DFT results

With r2SCAN, we obtain for Sc8Hf6N9 [R-3m] an incompressibility of 163 GPa.
Calculations on KC5 [Pmmm] with r2SCAN yield a net magnetic moment μ of 0.00 μ_B/atom.
Calculations on H4Si3O4 [P21/c] with HSE06 yield a calculated minimum direct energy gap of 7.49 eV.
With r2SCAN, we obtain for Mg3Pt6Ga2Bi [I4/mmm] a theoretical density of 13.16 g cm⁻³, an E_coh per atom of 4.66 eV/atom and a density of states at the Fermi energy of 0.243 per eV per atom.
With r2SCAN, we obtain for a (100)-oriented surface of LiTiTa3N5 [C2] an electron work function of 3.71 eV.
With r2SCAN, we obtain for TaVN2 [P-6m2] a theoretical density of 11.10 g cm⁻³, a formation energy ΔEcp relative to the most competing phases of 70 meV per atom, an E_coh per atom of 6.84 eV/atom and a density of states at the Fermi energy of 0.05 per eV per atom.
Calculations on InAl2As3 [Cmc21] with HSE06 with spin-orbit coupling yield an Eg (HSE06+SOC) of 1.97 eV, a spin-orbit split-off energy ΔSO (HSE06) of 0.348 eV, a VBM spin splitting (HSE06) of 0.000 meV, a linear spin-splitting coefficient at the valence band maximum (HSE06) of 0.00 eV Å, a HSE06 Rashba fraction of the VBM spin texture of 0.00 % and a HSE06 spin splitting at the conduction band minimum of 0.000 meV.
With HSE06, as a correction to r2SCAN+rVV10, we obtain for a (101)-oriented surface of CsPrTeBr2 [Pnma] (against: GaAs) (remark: 4f levels left out) a HSE06 ionization potential of 5.58 eV and a depth of the HSE06 conduction band minimum below the vacuum level of 2.88 eV.
Calculations on a (001)-oriented surface of K2LaTh5O11N [P2_1/m] with HSE06, as a correction to r2SCAN yield an ionisation energy (IE) of the most stable crystal face calculated with HSE06 of 1.49 eV and a depth of the HSE06 conduction band minimum below the vacuum level of -2.57 eV.
With PBEsol, we obtain for CsSc10Hf4Te24 [C2/m] an average volume per atom of 32.6 Å3/atom.
With r2SCAN, we obtain for CsTi18Mo3C18O6 [P-62m] a ΔEf of -1.35 eV/atom.
Calculations on CdIn15O24 [P2/c] with HSE06 yield a calculated electronic band gap of 0.92 eV.